1. trigonal C3Nb2Ta (P-3m1, #164), substitutional Sb impurity at the Nb site (Sb_Nb), 1 in 8: LDA electronic DOS in a window of about ±0.4 eV centered on the Fermi energy 0.309 states/eV per atom
2. rhombohedral HfN5Ti4 (R-3m, #166), substitutional S impurity at the N site (S_N) (site 3 of 3), 20% S: PBEsol electronic DOS in a window of about ±0.4 eV centered on the Fermi energy 0.496 states/eV per atom
3. cubic AlCMn3 (Pm-3m, #221): r²SCAN electronic DOS in a window of about ±0.4 eV centered on the Fermi energy 0.727 states/eV per atom, spin polarisation of the electronic states near the Fermi level -37.04 %, largest local magnetic moment (spin contribution) 2.259 Bohr magnetons; vs observed: ordered moment 1.25 μB (perovskite type, for Mn)
4. MoWPt4NiSi5 (Pm): LDA electronic DOS in a window of about ±0.4 eV centered on the Fermi energy 0.441 states/eV per atom
5. TaMoSe4 (P-6m2), neutral Mo-on-Ta antisite, under -0.75% of biaxial strain in the (0001) plane, 24-atom cell: optB88-vdW (remark: doubtful) electronic DOS in a window of about ±0.4 eV centered on the Fermi energy 0.322 states/eV per atom
6. monoclinic Mo2S7SeSn2 (Pm, #6): PBE+D3(BJ) electronic DOS in a window of about ±0.4 eV centered on the Fermi energy 0.354 states/eV per atom
7. trigonal OsPZr (P31m, #157), substitutional As impurity at the P site (As_P) (next to 6 Os and 3 Zr), 1 in 9: r²SCAN (remark: doubtful: the average over energy may be far from the value at the Fermi level itself, and can even change the other way) electronic DOS in a window of about ±0.4 eV centered on the Fermi energy 0.434 states/eV per atom
8. triclinic BiCo2CuO4 (P-1, #2): r2SCAN+rVV10 (remark: doubtful) electronic DOS in a window of about ±0.4 eV centered on the Fermi energy 0.238 states/eV per atom
9. alpha-elemental magnesium: r2SCAN+rVV10 (remark: doubtful) electronic DOS in a window of about ±0.4 eV centered on the Fermi energy 0.332 states/eV per atom
10. awaruite (FeNi3), substitutional Zn impurity at the Fe site (Zn_Fe), 25% Zn: PBE electronic DOS in a window of about ±0.4 eV centered on the Fermi energy 0.828 states/eV per atom, spin polarisation of the electronic states near the Fermi level -49.44 %, net spin magnetization integrated over the cell 15.07 Bohr magnetons, largest local magnetic moment (spin contribution) 2.902 Bohr magnetons
11. CsCl-type LiPd (Pm-3m), Ni substituting for Pd, 1 in 16: vdW-DF2 electronic DOS in a window of about ±0.4 eV centered on the Fermi energy 0.335 states/eV per atom
12. cubic Na7W (Pm-3, #200): PBE (remark: doubtful) electronic DOS in a window of about ±0.4 eV centered on the Fermi energy 1.218 states/eV per atom
13. hexagonal actinium mononitride (P6_3mc, #186), substitutional Si impurity at the N site (Si_N), 8.33% Si: r²SCAN (remark: doubtful: a missing or small moment may come from starting with too little spin, or none) electronic DOS in a window of about ±0.4 eV centered on the Fermi energy 0.394 states/eV per atom
14. trigonal SSe3TaW (P3m1, #156): r2SCAN+D3(BJ) electronic DOS in a window of about ±0.4 eV centered on the Fermi energy 0.332 states/eV per atom
15. trigonal Ge2SiSn (P3m1, #156), substitutional As impurity at the Ge site (As_Ge) (next to 1 Ge and 3 Sn), under +2% of biaxial strain in the (0001) plane, 25% As: LDA electronic DOS in a window of about ±0.4 eV centered on the Fermi energy 0.344 states/eV per atom
16. rhombohedral AgCo4Pd3 (R-3m, #166): PBEsol electronic DOS in a window of about ±0.4 eV centered on the Fermi energy 1.189 states/eV per atom, spin polarisation of the electronic states near the Fermi level -73.51 %, largest local magnetic moment (spin contribution) 1.823 Bohr magnetons, ΔE_mix vs. R-3m CoAg and R-3m CoPd 14.56 meV/atom